DFT results

a shorted capacitor of monoclinic (P21/c) ZrO2 (001) between RuAl(110) electrodes (8 cation planes thick, clamped to the polar phase's lattice, twofold axis a along the polar phase's long axis, CsCl-type RuAl strained to fit the film, abrupt single-domain model) was studied in HSE06 band edges on the r²SCAN+rVV10 line-up (remark: this method missed its lab check), where its interfacial E_C − E_F (top and bottom average) equals 1.50 eV and its mean VBO of the two electrode interfaces (E_F − E_V) equals 3.79 eV.

a polar Pca2_1 ZrO2(001) slab between the Ta faces of two TaC(111) electrodes shorted together (film thickness 8 cation planes, misfit strain taken up by rock-salt TaC, sharp interfaces, no domain walls, P measured from cubic fluorite) was studied in PBEsol on r²SCAN+rVV10 geometries (remark: the same calculation in HSE06 missed its lab check), where its conduction-band offset from the electrode Fermi level (P away from the interface) equals 0.69 eV and its electron barrier height for polarization directed toward the interface equals 1.42 eV.

a short-circuited metal-insulator-metal stack (metal: Ta(110), insulator: wurtzite Ga0.67Sc0.33N(0001)) (film 8 cation planes thick with zigzag-chain ordering of the minority cation, bcc Ta electrode strained to the film's in-plane lattice, monodomain) was studied in r²SCAN+rVV10 (remark: the same calculation in HSE06 missed its lab check; the electrode is strained by up to 6.4%; an interface reacted; rough, as the potential in the film isn't linear), where its conduction-band offset from the electrode Fermi level (P away from the interface) equals 1.25 eV, its electron barrier height for polarization directed toward the interface equals 1.14 eV, its hole Schottky barrier height with polarization pointing away from the interface equals 2.18 eV and its hole Schottky barrier height with polarization pointing toward the interface equals 2.29 eV.

a shorted thin-film capacitor of wurtzite-structured ZnO(0001) with N-terminated VN(111) as top and bottom electrodes (single-domain slab with 8 cation planes, VN in the NaCl structure strained to fit it, atomically abrupt interfaces) was studied in PBEsol on r²SCAN+rVV10 geometries (remark: the same calculation in HSE06 missed its lab check; an electrode reconstructed; a band edge is near the Fermi level in r2SCAN+rVV10, so carriers may spill into the film), where its conduction-band offset from the electrode Fermi level (P away from the interface) equals 0.67 eV, its electron barrier height for polarization directed toward the interface equals -0.02 eV, its hole Schottky barrier height with polarization pointing away from the interface equals 0.04 eV and its hole Schottky barrier height with polarization pointing toward the interface equals 0.74 eV.